metacinnabar (HgS), Ti incorporated on the Hg sublattice (Ti_Hg), on 1 of 27 sublattice sites by r²SCAN (remark: doubtful: the moment doesn't fit the electron count, so bands are partly filled on this k-mesh) → net spin moment of the cell 0.750 μB, largest spin moment on one atom 0.560 μB
Al₁₀Mn₃ [#194], Zn incorporated on the Mn sublattice (Zn_Mn), on 1 of 6 sublattice sites by r²SCAN (remark: doubtful) → net spin moment of the cell 8.408 μB
NaCr5Se8 [C2/m], neutral Se vacancy (site 1 of 4), 28-atom cell by r²SCAN → net spin moment of the cell 32 μB, largest spin moment on one atom 3.426 μB
Ag4Br3I [I-42m], neutral Br vacancy (site 2 of 2), 32-atom cell by r²SCAN (remark: doubtful: the moment doesn't fit the electron count, so bands are partly filled on this k-mesh) → net spin moment of the cell 0.751 μB, largest spin moment on one atom 0.052 μB
SnGe₄O₉ [#5], neutral Cu interstitial (Cuᵢ), 28-atom simulation cell by LDA (remark: doubtful: the moment doesn't fit the electron count, so bands are partly filled on this k-mesh) → net spin moment of the cell 0.886 μB, largest spin moment on one atom 0.158 μB
Co₃B₂O₆ kotoite, Fe incorporated on the Co sublattice (Fe_Co) (site 1 of 2), on 1 of 12 sublattice sites by r²SCAN (remark: not the ground state) → net spin moment of the cell 37 μB, largest spin moment on one atom 3.563 μB
orthorhombic ZnGeN2 [Pna21], Ag substituting for Zn, 1 in 8 by PBEsol → net spin moment of the cell 1 μB, largest spin moment on one atom 0.238 μB
YAB (Al₃YB₄O₁₂) [#155], Ge incorporated on the B sublattice (Ge_B) (site 1 of 2), on 1 of 8 sublattice sites by mBJ → net spin moment of the cell 1 μB